Computed values

Zr4S2Se5Te (P3m1), +1.5% biaxial strain in the (0001) plane / rev-vdW-DF2 (remark: doubtful) / average DOS within approximately ±0.4 eV of the Fermi level: 0.252 states/eV per atom
Al12W2NbTi (Pmmm, #47) / TM / average DOS within approximately ±0.4 eV of the Fermi level: 0.347 states/eV per atom
PdSnTeSe3 (P21), +2% uniaxial strain along [010] / DFT (PBEsol) / average DOS within approximately ±0.4 eV of the Fermi level: 0.349 states/eV per atom / strain energy per atom: 1.026 meV atom⁻¹ / uniaxial stress (tension positive): 0.539 GPa
TiMnSb2 (P-3m1, #164), all spins aligned parallel / BLYP+SOC / average DOS within approximately ±0.4 eV of the Fermi level: 0.896 states/eV per atom / maximum spin magnetic moment on a single atom: 2.883 Bohr magnetons / max. abs. orbital moment on a single atom: 0.039 Bohr magnetons
PdNb2Ta8 (C2/m, #12), +1.6% uniaxial deformation along [010] / LDA (VWN) / average DOS within approximately ±0.4 eV of the Fermi level: 0.994 states/eV per atom
NbZrHf2S8 (P3m1, #156), +1.6% [1-100] uniaxial strain, lateral dimensions fixed / optB88-vdW / average DOS within approximately ±0.4 eV of the Fermi level: 0.240 states/eV per atom
Sn3NbSSe7 (P3m1, #156) / DFT-LDA / average DOS within approximately ±0.4 eV of the Fermi level: 0.234 states/eV per atom
Si5C (P2/m, #10), ε_biax = -2.25% in the (001) plane / DFT (PBEsol) / average DOS within approximately ±0.4 eV of the Fermi level: 0.153 states/eV per atom
BiIn3O7 (Cmcm, #63) / DFT-LDA / average DOS within approximately ±0.4 eV of the Fermi level: 0.235 states/eV per atom
Pt5S3Se6Te (P3m1, #156), +2.25% biaxial strain in (0001), no Poisson relaxation / HSE06+D3(BJ) / average DOS within approximately ±0.4 eV of the Fermi level: 0.199 states/eV per atom
Cr3Ti2Sc (P4/mmm, #123), ε_biax = +2.4% in the (001) plane / r2SCAN meta-GGA (remark: doubtful) / average DOS within approximately ±0.4 eV of the Fermi level: 0.755 states/eV per atom / near-EF spin polarization: -45.54 % / maximum spin magnetic moment on a single atom: 3.486 Bohr magnetons
W2TiMoTe8 (Pmm2) / TM / average DOS within approximately ±0.4 eV of the Fermi level: 0.461 states/eV per atom